Computed values

## OH-terminated amorphous Ta2O5 (4.7 OH nm⁻²), H2O adsorbed on a full inhibitor layer of ethanol (bound by EtOH + OH* → C2H5O* + H2O; 4.7 per nm²), in-plane cell area 1.27 nm²
transition-state theory on optB88-vdW//r²SCAN+rVV10 results
remark: r2SCAN+rVV10 missed its lab check on layers' densities and losses; one patch of a glass that a learned potential made; the slab has a lower form
Arrhenius activation energy of molecular desorption at 250 °C: 0.56 eV
log10 of the molecular desorption rate constant in s⁻¹ at 150 °C: 9.7
log10 of the molecular desorption rate constant in s⁻¹ at 250 °C: 11.0
log10 of the molecular desorption rate constant in s⁻¹ at 350 °C: 11.9
log10 of the molecular desorption rate constant in s⁻¹ at 450 °C: 12.5

## Ru (0001), bare, reaction Ru(tmm)(CO)3 → Ru(tmm)(CO)2* + CO* (Ru(tmm)(CO)3 = tricarbonyl(trimethylenemethane)ruthenium) at a full inhibitor layer of (tert-butyl)(dimethylamino)dimethylsilane (bound by SiMe2(tBu)(NMe2) → SiC8H20N* + ½ H2; 1.9 per nm²), 1.57 nm² slab cell, gas phase at 10 Pa
transition-state theory on optB88-vdW//r²SCAN+rVV10 results
remark: not checked against measurements; from a constrained structure, not a true saddle; the inhibitors move aside, over an unknown barrier; the rate leaves out the wait in a deeper state, so may be far too fast; the top may be a constrained point on the way into the layer; with estimated vibrations
log10 of the net turnover frequency in s⁻¹ at 150 °C, neglecting competing reactions: -9.8
log10 of the net turnover frequency in s⁻¹ at 250 °C, neglecting competing reactions: -8.2
log10 of the net turnover frequency in s⁻¹ at 350 °C, neglecting competing reactions: -7.1

## amorphous HfO2 bearing 6.7 fluorine atoms per square nanometer, reaction C4H9S* → C4H8 + S* + H* at a full inhibitor layer of butanethiol (bound by BuSH + F* → C4H9S* + HF; 4.2 per nm²), in-plane cell area 1.19 nm²
transition-state theory on HSE06-D3(BJ)//r²SCAN+rVV10 results
remark: r2SCAN+rVV10 missed its lab check on layers' densities and losses; one patch of a glass that a learned potential made; the loss may only thin the layer; the slab has a lower form
log10 of the net turnover frequency in s⁻¹ at 150 °C, neglecting competing reactions: -14.2
log10 of the net turnover frequency in s⁻¹ at 250 °C, neglecting competing reactions: -8.9
log10 of the net turnover frequency in s⁻¹ at 350 °C, neglecting competing reactions: -5.4
log10 of the net turnover frequency in s⁻¹ at 450 °C, neglecting competing reactions: -2.8

## wurtzite-type CoO(0001) surface with a bridging OH coverage of 5.7 nm⁻² (model of the native oxide of Co), reaction C4H9O3P* + H* → C4H10 + O3P* at a full inhibitor layer of butylphosphonic acid (bound by BuPO3H2 → PC4H10O3* + H*; 2.8 per nm²), in-plane cell area 1.40 nm²
optB88-vdW//r²SCAN+rVV10 results
remark: r2SCAN+rVV10 missed its lab check on layers' densities and losses; a product that is written as adsorbed lies loose; other bonds change too; this method nearly closes the oxide's gap
ΔE_rxn (adsorbed products): 1.23 eV
reaction energy to the separated products: 1.87 eV
reaction energy for desorption of the gaseous product: 0.64 eV

## amorphous MoO3 with 4.1 OH per nm² (a model of molybdenum's native oxide), carrying the product of Ru(cymene)(chd) → Ru(cymene)* + chd, H2 adsorbed, in-plane cell area 1.46 nm²
rev-vdW-DF2//r²SCAN+rVV10 results
remark: not checked against measurements; includes a rearrangement of the surface; one patch of a glass that a learned potential made; the precursor's own reaction is doubtful
molecular adsorption energy, E(surface + molecule) − E(surface) − E(molecule): -0.26 eV

## bare Mo(110), reaction MoO2Br2 → MoOBr2* + O* at a full inhibitor layer of acetylacetone (enol) (bound by Hacac → C5H7O2* + ½ H2; 3.3 per nm²), 1.54 nm² cell
r²SCAN+rVV10 results
remark: not checked against measurements; the top may be a constrained point on the way into the layer
ETS relative to the separated reactants: -0.38 eV
inhibitor-induced shift in transition-state energy (inhibited minus uninhibited surface, each at its best site): 5.19 eV

## bare (100) face of TiN, reaction RuCpEt(CO)2 → Ru(C5H5)(CO)2* + Et* (RuCpEt(CO)2 = dicarbonyl(cyclopentadienyl)(ethyl)ruthenium) at a full inhibitor layer of aniline (bound by aniline → C6H6N* + ½ H2; 4.5 per nm²), less one molecule per cell,, in-plane cell area 1.78 nm²
r²SCAN+rVV10 results
Ru–C distance of the forming or breaking bond in the activated complex: 2.96 Å
C–Ti distance of the forming or breaking bond in the activated complex: 2.48 Å

## OH-terminated amorphous SiO2 (4.1 OH nm⁻²), reaction OH* + Si(OH)(OtBu)3 → C12H27O4Si* + H2O (Si(OH)(OtBu)3 = tris(tert-butoxy)(hydroxy)silane) at a full inhibitor layer of (dimethylamino)trimethylsilane (bound by SiMe3(NMe2) + H* → SiC3H9* + C2H7N; 2.8 per nm²), in-plane cell area 1.45 nm²
optB88-vdW//r²SCAN+rVV10 results
remark: not checked against measurements; one patch of a glass that a learned potential made; the slab has a lower form
ETS relative to the separated reactants: 1.80 eV
activation barrier relative to the adsorbed state: 2.85 eV
inhibitor-induced shift in transition-state energy (inhibited minus uninhibited surface, each at its best site): 2.14 eV
energy of the separated products relative to the separated reactants: 1.62 eV

## bare Rh(111), reaction [C4H9S]* + MoCl5 → Cl* + [C4H9S]MoCl4 at a full inhibitor layer of butanethiol (bound by BuSH → C4H9S* + ½ H2; 7.0 per nm²), 0.99 nm² cell, gas at 10 Pa
transition-state theory on rev-vdW-DF2//r²SCAN+rVV10 results
remark: not checked against measurements; a surface atom is drawn up, over an unknown barrier; an inhibitor lifts off the surface, over an unknown barrier; from a constrained structure, not a true saddle; its electronic state is in doubt; r2SCAN+rVV10's magnetism here may be an artefact; the adsorbed precursor is ionized, so this holds only at about one per cell; with estimated vibrations
Arrhenius activation energy of the reaction from the adsorbed state at 400 °C: 3.93 eV
log k (base 10, k in s⁻¹) for the surface reaction from the adsorbed state at 400 °C: -17.8

## bare W(110), tris(methylcyclopentadienyl)yttrium adsorbed on a full inhibitor layer of (dimethylamino)trimethylsilane (bound by SiMe3(NMe2) → SiC5H14N* + ½ H2; 2.0 per nm²), less one molecule per cell,, 1.48 nm² cell, gas at 10 Pa
transition-state theory on optB88-vdW//r²SCAN+rVV10 results
remark: not checked against measurements; with estimated vibrations
log10 of the equilibrium site occupancy (fraction of sites) by the intact molecule at 250 °C, neglecting reactions: 0.0

## Si(100)-(2×1) with one Si–NH2 and one Si–H per dimer and all Si–NH2 sites along the same edge of the row, reaction Si-H* + MoOCl4 → Si-Cl* + MoHOCl3, in-plane cell area 1.18 nm²
rev-vdW-DF2//r²SCAN+rVV10 results
remark: r2SCAN+rVV10 missed its lab check on barriers
ETS relative to the separated reactants: -0.47 eV

## Cu (111), bare, reaction HfCp(NMe2)3 → C11H22HfN3* + H* (by C-H scission; HfCp(NMe2)3 = (cyclopentadienyl)tris(dimethylamido)hafnium) at a full inhibitor layer of thiophene (bound by thiophene → C4H3S* + ½ H2; 4.7 per nm²), in-plane cell area 1.48 nm²
r²SCAN+rVV10 results
atoms-in-molecules (AIM) charge of the reacting Cu atom at the transition state: 0.08 e
atoms-in-molecules (AIM) charge of the reacting C atom at the transition state: 0.55 e
atoms-in-molecules (AIM) charge of the reacting H atom at the transition state: -0.21 e

## amorphous Al2O3 bearing 7.2 fluorine atoms per square nanometer, reaction HfCl4 → HfCl3* + Cl* at a full inhibitor layer of aniline (bound by aniline → aniline*; 0.9 per nm²), 1.11 nm² slab cell, gas phase at 10 Pa
transition-state theory on ωB97M-V//r²SCAN+rVV10 results
remark: not checked against measurements; in the adsorbed product the ligand only bridges to the surface; one patch of a glass that a learned potential made; the product can fall back, so it assumes a further step that takes 1 s; the slab has a lower form; with estimated vibrations
log10 of the net turnover frequency in s⁻¹ at 150 °C, neglecting competing reactions: -0.9
log10 of the net turnover frequency in s⁻¹ at 250 °C, neglecting competing reactions: -1.0
log10 of the net turnover frequency in s⁻¹ at 350 °C, neglecting competing reactions: -2.7

## a-Si3N4 with an areal density of 4.3 per nm² for NH2 and 4.3 per nm² for NH, reaction N-H* + CCTBA → N-Co2(CO)6(C6H10·H)* (with further changes of bonds; CCTBA = dicobalt hexacarbonyl tert-butylacetylene), in-plane cell area 1.16 nm²
ωB97M-V//r²SCAN+rVV10 results
remark: r2SCAN+rVV10 missed its lab check on barriers; a higher saddle may lie on the way; a lower path may exist; its edge-sharing tetrahedra may be unusually reactive; its electronic state is in doubt; one patch of a glass that a learned potential made; the slab has a lower form
ETS relative to the separated reactants: 1.28 eV